DFT results

Compound; Symmetry; System; Functional; Remark; Result
Si2N2O/Si(001) interface; -; "N atom (bonded to 3 Si at 1.69 to 1.78 Å; 4.3 Å from the defect's centre; 1.7 Å into the amorphous Si2N2O from the interface) at an N vacancy (charge +1; 0.7 Å into the amorphous Si2N2O from the interface) in a stack"; PBEsol ΔSCF on HSE06 geometries; "atoms' shifts narrowly missed their lab check; one small model of the interface; atoms move off their sites; not converged with the cell's size"; "core-level N 1s binding-energy shift (relative to the same atom without the defect) 0.00 eV; initial-state part of the N 1s shift (relative to the same atom without the defect) 0.17 eV"
Zn2SnO4 (P4122) with Ce on 12.5% of the Sn sites (1.5×10²¹ cm⁻³); -; periodic array of neutral dopants, at the undoped r2SCAN lattice, no spin-orbit coupling; r2SCAN meta-GGA; the same calculation in HSE06 missed its lab check; calculated change in the band gap on doping (between the host-like band edges) 0.203 eV
HfAl2O5 glass; -; one Ar atom; r2SCAN on r2SCAN+rVV10 geometries; "not checked against measurements; a learned potential made the glass; in some cells counted from a lower form of the glass"; solution energy at the lowest site (from the free gas, negative if bound, median over 5 cells) 1.76 eV
monoclinic HfO2; P21/c; H_i–W_Hf center, net spin 2 μB at charge -1 and 1 μB at charge -2, in a metastable form at charge -2; DD-r2SCAN; "from an extrapolated curve; such values missed their lab check"; "relaxation energy (charge -2, from the geometry of charge -1) 1.11 eV; Huang Rhys factor (charge -2, from the geometry of charge -1) 40"